{"formula": "PbUSiO6·H2O", "sg": "P21/c", "xc": "r2SCAN meta-GGA", "computed bandgap [eV]": 2.05}
{"formula": "MnBi2Br8", "sg": "C2/m, #12", "xc": "HSE06 hybrid DFT", "computed bandgap [eV]": 3.00}
{"formula": "SiO2", "sg": "Ima2, #46", "xc": "HSE06 hybrid DFT", "computed bandgap [eV]": 7.45, "lab value": "SiO2 (phase not stated): band gap 9.0 eV (indirect)"}
{"formula": "AlGaZnS4", "sg": "I-4, #82", "xc": "HSE06 hybrid DFT", "computed bandgap [eV]": 4.08}